Calculated properties

splitting of a free RuCl2Br2 molecule into neutral RuClBr2 and Cl fragments
functional: r²SCAN-D4//ωB97X-D3(BJ)
remark: not checked against measurements
bond dissociation energy at 0 K: 2.66 eV

gas-phase reaction MoO → Mo + O
functional: PBE0-D3(BJ)
Mo-O distance to the leaving ligand in the reactant: 1.682 Å
total Wiberg-Mayer bond order to the leaving ligand: 2.11
relaxed force constant of the bond that breaks: 762 N/m
Bader charge on the leaving ligand in the reactant: -0.84 e
electronic dissociation energy to unrelaxed fragments: 489 kJ/mol

SiHI2 adsorbed on Si-terminated NiSi2(111)
functional: r²SCAN+rVV10//rev-vdW-DF2
remark: the same calculation in rev-vdW-DF2 missed its lab check
formation energy (against HI(g), SiH4(g) and H2(g)): -2.60 eV

Ge–H bond rupture in aqueous medium with F⁻ as the etching species (SiGe represented by the cluster GeH2(SiH3)–H), microsolvated by 3 additional H2O, c(etchant) = 1 mol/L, direct path without an adduct
functional: ωB97M-V/SMD//B3LYP-D4
remark: this method missed its lab check
electronic energy of the reactant complex relative to the separated reactants: -19.1 kJ/mol
electronic energy of the transition state relative to the separated reactants (Ge-F forms, Ge-H breaks and H transfer): 121.0 kJ/mol
electronic energy of the product complex relative to the separated reactants: 15.3 kJ/mol

interstitial H near the interface of pseudomorphic Si on Si0.75Ge0.25(001), interface 1, 1.3 Å deep in Si, 2 bonded Si neighbours when charged +1, 1 when charged -1
functional: HSE06 hybrid DFT
remark: one site in one model; a metastable level; this method missed its lab check; includes rebonding
vertical level above valence band of Si0.75Ge0.25 (charge -1 to 0): 0.11 eV
relaxation energy after the vertical transition (charge -1 to 0): 0.35 eV
mass-weighted displacement ΔQ between the charge states (0/-1): 5.3 amu^½ Å

a-HfO2 (6.7 OH/nm²), reaction OH* + AcOH → OAc* + H2O (AcOH = acetic acid), 10 Pa gas pressure, 1.19 nm² cell
functional: transition-state theory on ωB97M-V//r²SCAN+rVV10
remark: not checked against measurements; one patch of a glass that a learned potential made; with estimated vibrations
Arrhenius activation energy of desorption of the gaseous product (250 °C): 0.37 eV
log10 of the rate constant of desorption of the gaseous product in s⁻¹ (250 °C): 12.4

low quartz (silicon(IV) oxide), (H_{i}–B_{Si}) defect complex, net magnetization 1 μB (q = -1), 0 μB (q = -2)
functional: HSE06 + one-dimensional multiphonon theory
remark: one charge is never the lowest (negative U); it has rearranged away from the named sites; the pair isn't bound at some charges; one vibration describes it poorly; the repulsion is overstated; depends on where the coupling is taken; such values missed their lab check badly, and real capture can be far faster
direct multiphonon capture cross-section at 300 K (electron capture at charge -1): 1.7e-18 cm²
direct multiphonon capture cross-section at 150 K (electron capture at charge -1): 6e-20 cm²
direct multiphonon capture cross-section at 450 K (electron capture at charge -1): 8.6e-18 cm²
direct multiphonon capture coefficient at 300 K (electron capture at charge -1): 2.9e-11 cm³/s
activation energy of the capture cross-section near 300 K (electron capture at charge -1): 0.11 eV

the reaction H2* → 2 H* on Ni/Si-terminated NiSi(111) precovered with 2.6 Si per nm², 1.16 nm² cell
functional: optB88-vdW//rev-vdW-DF2
remark: not checked against measurements
reaction energy (each species adsorbed separately): -0.63 eV

a-Si3N4 with 4.3 NH2/nm² and 4.3 NH/nm², reaction N-H* + MoO2Cl2 → N-MoO2Cl* + HCl at a full inhibitor layer of HCOOH (bound by HCOOH + NH2* → CHO2* + NH3; 4.3 per nm²), 1.16 nm² supercell
functional: optB88-vdW//r²SCAN+rVV10
remark: not checked against measurements; its edge-sharing tetrahedra may be unusually reactive; one patch of a glass that a learned potential made; the slab has a lower form
reaction energy (from the separated reactants to the adsorbed products): -0.63 eV

gas-phase reaction GeMe3(NMe2) → GeMe3 + NMe2
functional: r²SCAN-D4//PBE0-D3(BJ)
remark: not checked against measurements
bond dissociation enthalpy at 298 K: 287.2 kJ/mol

clean cubic TaN(100) in a distorted geometry, C atom (in CH3; bonded to 3 H, and to Ta of the surface; one of 2 alike) of reacted InMe3 (split into CH3In (on Ta) and 2 × CH3 (on Ta)), surface coverage 0.65 nm⁻²
functional: r²SCAN ΔSCF on r²SCAN+rVV10 geometries
remark: its lab check passed, but had no case like this; the thin slab distorts; the surface is metastable, as it has a lower form; the slab is probably too thin, so it may be 0.4 eV off; other products may be lower
core-level C 1s binding energy (from the Fermi level, calibrated to one measured line): 283.73 eV

elementary step *Al(N(CH3)2)F → *Al(N(CH3)2) + *F on the Al termination of γ-TiAl(110)
functional: rev-vdW-DF2
remark: this method puts whole depositions too far uphill
reaction energy (each species adsorbed separately): 0.79 eV

amorphous InGaZnO4, Zn atom (neighbours O at 1.94, 2.08 and 2.10 Å; H at 1.60 Å; nearest metal In at 2.88 Å; 1.6 Å from the defect) at interstitial H (charge -1; as H on metal; nearest metals Zn at 1.6 Å, In at 2.0 Å, Zn at 2.5 Å, Zn at 2.5 Å and Ga at 3.0 Å)
functional: HSE06 ΔSCF on r²SCAN geometries
remark: not checked against measurements; a learned potential made the glass; usually not the lowest form at this charge; without the cell's charged background, about 0.2 eV higher per unit of positive charge
core-level Zn 2p binding-energy shift (relative to its element's mean in the defect-free film): 0.23 eV

bare (100) face of TiN, C atom (bonded to 3 H and N; one of 2 alike) of intact adsorbed SiMe3(NMe2), surface coverage 0.86 nm⁻²
functional: RPBE ΔSCF on r²SCAN+rVV10 geometries
remark: its lab check passed, but had no case like this; the hole is probably overscreened in this small cell
core-level C 1s binding energy (from the Fermi level, calibrated to one measured line): 286.94 eV

gas-phase dissociative ionization e⁻ + AlHPh → AlH⁺ + Ph + 2 e⁻
functional: PBE0-D3(BJ)//ωB97X-D3(BJ)
remark: not checked against measurements
thermochemical threshold energy at 0 K: 10.61 eV

diamond cubic elemental silicon, (Si_{i}–Sn_{Si}) defect complex, charge +1, spin 1/2, about Cs symmetry, nucleus: Si with 4 Si at 2.35 to 2.36 Å, 4.5 Å from the atom with the most spin, mean of 2 alike
functional: HSE06 hybrid DFT
remark: this charge is never the stable one; the isotropic part lacks core polarization
isotropic ²⁹Si hyperfine coupling a: -66.3 MHz
axial ²⁹Si hyperfine coupling b (A∥ = a + 2b): -2.44 MHz

freestanding (100)-oriented film of rocksalt ZnO (Fm-3m, 8 cation layers thick), pristine surface
functional: r²SCAN+rVV10
remark: not checked against measurements
surface stress along the cell's 3.01 Å edge (positive if tensile): 4.28 N/m
surface stress perpendicular to the cell's 3.01 Å edge (positive if tensile): 4.27 N/m
magnitude of the shear surface stress along the cell's 3.01 Å edge: 0.01 N/m

TiO2 (anatase, 8 f.u. cell, 1 S in place of O), stress-free, space group P1, the ideal anatase cell's axes a ≤ b, single domain at 0 K and fixed strain
functional: DFT (PBEsol)
remark: the same calculation in r2SCAN+rVV10 missed its lab check; functionals give different space groups; the cell is polar, so this may be a frozen ferroelectric's response
lowest principal static permittivity: 32.4
middle principal static permittivity: 46.7
highest principal static permittivity: 90.0

Σ75 (7-51)[11-2] symmetric tilt grain boundary in fcc Rh
functional: RPBE
remark: not checked against measurements
work of separation: 3.24 J/m²

2-atom Re cluster on the bare α-Al2O3(0001) surface, lowest in energy among the flat-lying isomers
functional: r²SCAN+rVV10
remark: the flat form isn't level
shortest Re-Re distance within the cluster: 2.15 Å
shortest distance to a surface O atom: 2.09 Å
net Bader charge on the cluster: 0.02 e
net Hirshfeld spin moment on the cluster: 0.2 μB
adhesion energy against the free cluster frozen in this shape (positive if bound): 4.28 eV

a free-standing (100) film of 6 cation layers cut from antipolar orthorhombic (Pbca) ZrO2, indexed on a 10.1 × 5.3 × 5.1 Å cell, 1×2 cell, bare
functional: HSE06 on r²SCAN+rVV10 geometries
remark: not checked against measurements
surface energy (mean of both faces): 1.75 J/m²
energy relative to the bulk monoclinic (P21/c) phase: 542.5 meV per cation
energy of the crystal that it was cut from relative to the bulk monoclinic (P21/c) phase: 55.1 meV per cation
magnitude of the difference between its faces' vacuum levels: 0.00 eV

metallic silver (Ag) (space group Fm-3m), isolated [100] wire in vacuum, 1.31 nm in diameter,, 32-atom repeat unit
functional: RPBE on rescaled r²SCAN geometries
density of states at the Fermi level: 0.343 states/(eV atom)

In-Zn-O in the amorphous phase (In:Zn at. ratio 5:1), O atom (bonded to 3 In and 1 Zn; 3.76 Å from the defect) at an O vacancy (charge +2; the missing O was bonded to 2 In and 1 Zn; nearest metals In at 1.9 Å, Zn at 2.0 Å, In at 2.2 Å, In at 3.0 Å and In at 3.2 Å)
functional: r2SCAN meta-GGA
remark: such values missed their lab check; a learned potential made the glass; the structure isn't a minimum in HSE06
quadrupole coupling C_Q of ¹⁷O: 1.75 MHz
field-gradient asymmetry η: 0.66

solid Rh(C6H8)(C5H4Me) (C6H8 has SMILES C1=CCCC=C1), molecular crystal, space group P21/c, Z = 4 in the primitive cell, hypothetical structure based on the Ir analogue
functional: rev-vdW-DF2
density: 1.810 g/cm³
lattice constant along the unique axis: 27.010 Å